Calculated properties

* Ru (ruthenium) (P6₃/mmc, #194), Al solute atom at the (0001) surface, unreconstructed, with the B step (close-packed, with a triangular microfacet), on the vicinal (01-19) surface with terraces 10.5 Å wide on average, between A and B steps in turn, one Al per 8.1 Å of step, relative to Al in place of a top-layer Ru atom in the terrace's middle: RPBE on rescaled PBEsol geometries (remark: not checked against measurements) site energy for substitution of a step-edge Ru atom -0.03 eV, E_site (solute replacing top-layer Ru at the step foot) 0.57 eV, energy of the adatom site at the step, with the extra Ru atom at its bulk chemical potential 0.47 eV, terrace adatom site energy E_site (bulk reference for the extra host Ru atom) 1.21 eV